Calculations on the (100) surface plane of Ru2TiSi (Fm-3m, no. 225) (outermost layer a half-occupied layer of Ru, subsurface TiSi, from the bulk band edges) with hybrid DFT (HSE06) yield an ionization potential (IP) of 3.15 eV.
Calculations on the (001) surface of Nd3ReO7 (Cmcm) (ending in half a plane of NdRe over 2 O, from the bulk band edges) with DFT (r2SCAN) (remark: 4f levels left out) yield an ionization potential (IP) of 3.72 eV.
With DFT (r2SCAN), we obtain for the (0001) surface plane of Rb3Er(PO4)2 (P-3m1, no. 164) (outermost layer a half-occupied layer of Rb, subsurface O, from the bulk band edges) (remark: 4f levels left out) an ionization potential (IP) of 5.13 eV.
With hybrid DFT (HSE06), we obtain for the (010) surface plane of MgCd2Se3 (Imm2, no. 44) (outermost layer CdSe, subsurface MgSe, from the bulk band edges) an ionization potential (IP) of 6.64 eV.
Calculations on the (105) surface of Ag3InGa2Se6 (I-4) (ending in Ag over Se, from the bulk band edges) with r²SCAN+rVV10 yield an ionization potential (IP) of 5.61 eV.
Calculations on the (001) surface plane of NiTi2O5 (Cmcm, no. 63) (outermost layer O, subsurface TiO, from the bulk band edges) with hybrid DFT (HSE06) yield an ionization potential (IP) of 6.90 eV.
With r²SCAN+rVV10, we obtain for the (011) surface of C2H12F6N2O6P2U2 (P-1) (ending in HF over H and O, from the bulk band edges) an ionization potential (IP) of 4.62 eV.
Calculations on the (130) surface plane of magnesium ferrite (Cmcm, no. 63) (outermost layer O, subsurface Mg, from the bulk band edges) with r²SCAN+U yield an ionization potential (IP) of 5.38 eV.
With DFT (r2SCAN), we obtain for the (001) surface plane of Sr2MgRhO6 (I4/m, no. 87) (outermost layer Sr2O2, subsurface MgRhO4, from the bulk band edges) an ionization potential (IP) of 4.51 eV.
With hybrid DFT (HSE06), we obtain for the (110) surface of Ag2Ga2Te3Se (C2) (ending in Ag over Te, from the bulk band edges) an ionization potential (IP) of 5.27 eV.
With DFT (r2SCAN), we obtain for the (100) surface plane of GaAl3As4 (P-43m, no. 215) (outermost layer Al (out of GaAl), subsurface 2 As, from the bulk band edges) an ionization potential (IP) of 5.44 eV.
With hybrid DFT (HSE06), we obtain for the (001) surface of KTlBr4 (Pnna) (ending in 2 Br over TlBr2, from the bulk band edges) an ionization potential (IP) of 7.81 eV.
With hybrid DFT (HSE06), we obtain for the (11-23) surface of TbFe3(BO3)4 (R32) (ending in O over 2 O, from the bulk band edges) (remark: 4f levels left out) an ionization potential (IP) of 7.78 eV.
Calculations on the (100) surface plane of manganese silicon nitride (Pna21, no. 33) (outermost layer N, subsurface MnSi, from the bulk band edges) with DFT (r2SCAN) yield an ionization potential (IP) of 4.72 eV.
Calculations on the (0001) surface of Ba3MnSn2O9 (P-3m1) (ending in BaO3 over Mn, from the bulk band edges) with hybrid DFT (HSE06) yield an ionization potential (IP) of 5.74 eV.
With hybrid DFT (HSE06), we obtain for the (013) surface of Ba4TeSe2S (Imma) (ending in half a plane of Ba over Se3S, from the bulk band edges) an ionization potential (IP) of 4.01 eV.
With r²SCAN+rVV10, we obtain for the (101) surface plane of BiSbS3 (Pnma, no. 62) (outermost layer S, subsurface S, from the bulk band edges) an ionization potential (IP) of 6.23 eV.
With hybrid DFT (HSE06), we obtain for the (001) surface plane of Ba2CaWN4 (Fddd, no. 70) (outermost layer Ba, subsurface Ca, from the bulk band edges) an ionization potential (IP) of 3.14 eV.
Calculations on the (210) surface of BaGaAlTe4 (P4/nbm) (ending in BaTe (out of BaGaAlTe2) over Te, GaAlTe (out of BaGaAlTe2) and Te, from the bulk band edges) with hybrid DFT (HSE06) yield an ionization potential (IP) of 4.66 eV.
With r²SCAN+U, we obtain for the (201) surface plane of NiGeO3 (Pmma, no. 51) (outermost layer O, subsurface O and O, from the bulk band edges) an ionization potential (IP) of 6.97 eV.
Calculations on the (0001) surface plane of TbH2Br (R-3m, no. 166) (outermost layer Br, subsurface Tb, from the bulk band edges) with hybrid DFT (HSE06) (remark: 4f levels left out) yield an ionization potential (IP) of 5.60 eV.
With hybrid DFT (HSE06), we obtain for the (001) surface plane of AgInGa4Te8 (C2, no. 5) (outermost layer Te, subsurface Ga, Te and Te, from the bulk band edges) an ionization potential (IP) of 5.24 eV.
With hybrid DFT (HSE06), we obtain for the (102) surface plane of Ag2BeSnSe4 (I-4, no. 82) (outermost layer Se, subsurface Ag2BeSnSe2, from the bulk band edges) an ionization potential (IP) of 6.09 eV.
With r²SCAN+rVV10, we obtain for the (100) surface plane of Mn3Sb4(N2H4)2(OH)2S8 (P-1, no. 2) (outermost layer SbH2S, subsurface H, from the bulk band edges) an ionization potential (IP) of 4.43 eV.
With DFT (r2SCAN), we obtain for the (101) surface plane of PbFCl-type NdSeF (outermost layer Nd, subsurface F, from the bulk band edges) (remark: 4f levels left out) an ionization potential (IP) of 4.91 eV.
Calculations on the (010) surface of ZnGeN2 (P21/c) (ending in ZnGeN2 over ZnGeN2, from the bulk band edges) with hybrid DFT (HSE06) yield an ionization potential (IP) of 6.62 eV.
With hybrid DFT (HSE06), we obtain for the (110) surface plane of C6H12Cl2GeSe2 (Cmc21, no. 36) (outermost layer H, subsurface Ge, from the bulk band edges) an ionization potential (IP) of 5.15 eV.
Calculations on the (010) surface plane of Sr3CaSn4O12 (Pm, no. 6) (outermost layer O, subsurface O and 2 Sn, from the bulk band edges) with hybrid DFT (HSE06) yield an ionization potential (IP) of 6.98 eV.
With hybrid DFT (HSE06), we obtain for the (10-1) surface of Ba2VS4 (P21/m) (ending in Ba over S, from the bulk band edges) an ionization potential (IP) of 3.88 eV.
With r²SCAN+rVV10, we obtain for the (001) surface plane of Sn2H3CPO3Cl2 (P-1, no. 2) (outermost layer Sn, subsurface Cl, from the bulk band edges) an ionization potential (IP) of 6.16 eV.
Calculations on the (100) surface plane of MoSi2O6 (C2/c, no. 15) (outermost layer O, subsurface Mo, from the bulk band edges) with r²SCAN+U yield an ionization potential (IP) of 5.83 eV.
Calculations on the (001) surface plane of Ba2Bi2O2S3 (C2/m, no. 12) (outermost layer a half-occupied layer of S, subsurface Bi, from the bulk band edges) with hybrid DFT (HSE06) yield an ionization potential (IP) of 5.43 eV.